First-principles data

According to r2SCAN+rVV10, a surface Co atom (bonded to 9 Co, and to 2 C of the adsorbate; 0.1 Å above the adsorbate-free surface's top heavy atom) beside the adsorbed product of the step aniline → NHPh* + H* (aniline dissociates at a bond to H) on uncovered (0001) face of cobalt (coverage 1.19 per nm²) (remark: the product may have lower forms) has a min. Co-Co bond distance of 2.43 Å, a longest Co–Co bond length of 2.58 Å, a length of the shortest cobalt–carbon bond to the adsorbate of 2.03 Å and a length of the longest cobalt–carbon bond to the adsorbed species of 2.30 Å.